DFT results

Compound & System & Method & Remark & Average interatomic distance in the bonds that stretch [angstrom] & Cartesian harmonic force constant k coupling the two atoms along their bond [eV/Å²] \\
\hline
α-cristobalite SiO2(101) with 4.9 single silanols per nm² & band of the S-H stretch of SH bonded to Hf (one mode per cell) at the reacting site after the step O-HfI3* + H2S → O-HfI2(SH)* + HI (earlier: HfI4 binds at O-H and loses I as HI), 1.6 nm² cell & r2SCAN+rVV10 & the product may have lower forms & 1.344 & 24.7 \\